Calculated properties

We ran DFT (r2SCAN) on trigonal AlInSb2 [No. 156] (+1.5% uniaxial strain parallel to [11-20]) and found that its E(ε) − E(0) is 1.595 meV per atom and its longitudinal stress in uniaxial tension (+) or compression (−) is 1.052 GPa. When GeSi4C5 [Cm] (-1.5% uniaxial strain along [010]) is calculated with GFN1-xTB (tight binding), the E(ε) − E(0) is 2.783 meV per atom and the longitudinal stress in uniaxial tension (+) or compression (−) is -5.202 GPa. We ran DFT (PBEsol) on a 2D sheet of Pb2SSe (uniaxial ΔL/L0 = -1% along the in-plane direction orthogonal to a shortest lattice vector) (remark: doubtful) and found that its E(ε) − E(0) is 0.548 meV per atom and its uniaxial stress as force per unit width (positive for tension) is -0.383 N/m. When tetragonal HfCr2CN2 [No. 139] ([110], [001] shear strain component = +2.25%) is calculated with MACE-MPA-0 (machine-learned potential) (remark: not the ground state), the E(ε) − E(0) is 0.131 meV per atom and the shear stress τ is 0.592 GPa. When cubic Y3BePS4 [No. 215] ((001) biaxial strain, ε = -1.5%) is calculated with PET-MAD-S 1.6 (machine-learned potential), the E(ε) − E(0) is 2.690 meV per atom and the direction-averaged in-plane stress σip (positive for tension) is -1.305 GPa. We ran PET-OMAD-S (machine-learned potential) on tetragonal NiMgH2 [No. 123] ((001) biaxial strain, ε = +2%) and found that its E(ε) − E(0) is 4.193 meV per atom and its direction-averaged in-plane stress σip (positive for tension) is 3.571 GPa. When tetragonal ThSbTe [No. 129] ((100) biaxial strain, ε = -2%) is calculated with DFT (PBEsol), the E(ε) − E(0) is 6.438 meV per atom and the direction-averaged in-plane stress σip (positive for tension) is -1.959 GPa. We ran PET-OMAD-S (machine-learned potential) on NiAs-type PtSb [P63/mmc] (+2% biaxial strain in the (11-20) plane) and found that its E(ε) − E(0) is 8.431 meV per atom and its direction-averaged in-plane stress σip (positive for tension) is 3.221 GPa. When willemite-II Si3N4 [No. 220] ((001) plane strained biaxially by +3%, remaining dimensions unchanged) is calculated with GFN1-xTB (tight binding), the E(ε) − E(0) is 26.57 meV per atom and the direction-averaged in-plane stress σip (positive for tension) is 12.83 GPa. We ran DFT (PBE) on orthorhombic Al2GaSb2As [No. 44] ((001) biaxial strain, ε = +1.5%) and found that its E(ε) − E(0) is 3.057 meV per atom and its direction-averaged in-plane stress σip (positive for tension) is 1.216 GPa. We ran MACE-MPA-0 (machine-learned potential) on 2H-CuInO2 [P63/mmc] (-3.6% biaxial strain in the (0001) plane, other dimensions held) and found that its E(ε) − E(0) is 27.02 meV per atom and its direction-averaged in-plane stress σip (positive for tension) is -9.249 GPa. We ran DFT (r2SCAN) on trigonal AlGaNAs [No. 156] ((0001) biaxial strain, ε = -3%) and found that its E(ε) − E(0) is 19.43 meV per atom and its direction-averaged in-plane stress σip (positive for tension) is -6.674 GPa. We ran PET-OMat-S (machine-learned potential) on Y2ScInN4 [R3m] (+0.5% biaxial strain in the (11-20) plane) and found that its E(ε) − E(0) is 0.658 meV per atom and its direction-averaged in-plane stress σip (positive for tension) is 1.611 GPa. When orthorhombic Sn3Cu2AuNi6 [No. 71] ((100) plane strained biaxially by +2%, remaining dimensions unchanged) is calculated with MACE-MPA-0 (machine-learned potential), the E(ε) − E(0) is 10.68 meV per atom and the direction-averaged in-plane stress σip (positive for tension) is 5.795 GPa. We ran GFN1-xTB (tight binding) on orthorhombic Al4As3Sb [No. 25] ((100) biaxial strain, ε = -0.8%) and found that its E(ε) − E(0) is 1.040 meV per atom and its direction-averaged in-plane stress σip (positive for tension) is -0.930 GPa. We ran r²SCAN+D3(BJ) on monoclinic W2Se3S [No. 8] ((001) biaxial strain, ε = +0.8%) and found that its E(ε) − E(0) is 1.913 meV per atom and its direction-averaged in-plane stress σip (positive for tension) is 1.966 GPa. We ran PET-OMAD-S (machine-learned potential) on hexagonal AlW3C2 [No. 194] ([11-20], [0001] shear strain component = +3.38%) and found that its E(ε) − E(0) is 5.148 meV per atom and its shear stress τ is 3.984 GPa. We ran MACE-MPA-0+D3(BJ) (machine-learned potential) on tetragonal BiOBr [P4/nmm] (+0.8% biaxial strain in the (001) plane) and found that its E(ε) − E(0) is 1.205 meV per atom and its direction-averaged in-plane stress σip (positive for tension) is 1.164 GPa. When rhombohedral Hf4TaC2N3 [No. 166] ((0001) biaxial strain, ε = +2.4%) is calculated with PET-OMAD-S (machine-learned potential), the E(ε) − E(0) is 18.31 meV per atom and the direction-averaged in-plane stress σip (positive for tension) is 10.30 GPa. When wurtzite GaSb ((0001) plane strained biaxially by +1%, remaining dimensions unchanged) is calculated with vdW-DF-C09, the E(ε) − E(0) is 2.284 meV per atom and the direction-averaged in-plane stress σip (positive for tension) is 1.206 GPa. When tetragonal AlScN2 [No. 123] ((100) biaxial strain, ε = -2.4%) is calculated with revPBE, the E(ε) − E(0) is 19.37 meV per atom and the direction-averaged in-plane stress σip (positive for tension) is -13.09 GPa. We ran EAM (force field) on trigonal Cu2NiCo [No. 156] ((0001) plane strained biaxially by -3%, remaining dimensions unchanged) and found that its E(ε) − E(0) is 26.28 meV per atom and its direction-averaged in-plane stress σip (positive for tension) is -13.39 GPa. We ran PET-OMat-S (machine-learned potential) on tetragonal Al2ZnSe4 [No. 82] (-1% uniaxial strain parallel to [001]) and found that its E(ε) − E(0) is 0.331 meV per atom and its longitudinal stress in uniaxial tension (+) or compression (−) is -0.417 GPa. When TaNbVN3 [Pm] (+2.4% biaxial strain in the (100) plane, other dimensions held) is calculated with MACE-MPA-0 (machine-learned potential), the E(ε) − E(0) is 26.41 meV per atom and the direction-averaged in-plane stress σip (positive for tension) is 16.28 GPa. When monoclinic GaAsP2Se6 [No. 4] ((100) biaxial strain, ε = +1%) is calculated with DFT (PBEsol), the E(ε) − E(0) is 0.422 meV per atom and the direction-averaged in-plane stress σip (positive for tension) is 0.338 GPa. We ran DFT (PBEsol) on In2PAs [R3m] (+3% uniaxial strain along [11-20]) and found that its E(ε) − E(0) is 5.577 meV per atom and its longitudinal stress in uniaxial tension (+) or compression (−) is 2.232 GPa. We ran DFT (r2SCAN) on MgZn4S5 [R3m] (+3% biaxial strain in the (0001) plane) and found that its E(ε) − E(0) is 15.81 meV per atom and its direction-averaged in-plane stress σip (positive for tension) is 4.018 GPa. When AlNb4C3 MAX phase ([1-100], [11-20] shear strain component = +1.2%) is calculated with MACE-MPA-0 (machine-learned potential), the E(ε) − E(0) is 0.741 meV per atom and the shear stress τ is 1.511 GPa. When 4H-Ag (uniaxial ε_[1-100] = +1.5%, ε⊥ = 0) is calculated with EAM (force field), the E(ε) − E(0) is 1.704 meV per atom and the longitudinal stress in uniaxial tension (+) or compression (−) is 2.100 GPa. We ran DFT (PBEsol) on orthorhombic NiCo4Fe5 [No. 65] ((001) biaxial strain, ε = +2.4%) (remark: doubtful) and found that its E(ε) − E(0) is 5.075 meV per atom. We ran PET-MAD-S 1.6 (machine-learned potential) on monoclinic Pd3PtSiGe3 [No. 6] ((001) biaxial strain, ε = -2%) and found that its E(ε) − E(0) is 7.845 meV per atom and its direction-averaged in-plane stress σip (positive for tension) is -3.987 GPa. We ran DFT (PBE) on monoclinic KH2PO3S [No. 8] ((100) biaxial strain, ε = +2%) and found that its E(ε) − E(0) is 1.104 meV per atom and its direction-averaged in-plane stress σip (positive for tension) is 0.554 GPa.